Formula  Space group  Case  Functional  Result
Mo  Im-3m, No. 229  ordered substitutional alloy with Y occupying 1/16 of the Mo sites, neutral Mo15Y supercell, space group Pm-3m  PBEsol  average lattice parameter a referred to the host unit cell 3.159 Å
Si  Fd-3m, No. 227  ordered substitutional alloy with N occupying 1/16 of the Si sites, R3m Si15N simulation cell, zero net charge  r²SCAN  average lattice parameter a referred to the host unit cell 5.347 Å; averaged lattice parameter α (host-cell basis) 88.57 degrees; mean interaxial angle β of the host cell 88.57 degrees; average angle γ of the host's unit cell 88.57 degrees
Ru  P63/mmc, No. 194  ordered substitutional alloy with Mo occupying 1/16 of the Ru sites, P-6m2 Ru15Mo simulation cell, zero net charge  PBEsol  average lattice parameter a referred to the host unit cell 2.698 Å; c_avg (host-cell basis) 4.264 Å
Cu  Fm-3m, No. 225  ordered substitutional alloy with Be occupying 1/16 of the Cu sites, charge-neutral Cu15Be supercell (Im-3m)  PBEsol  average lattice parameter a referred to the host unit cell 3.545 Å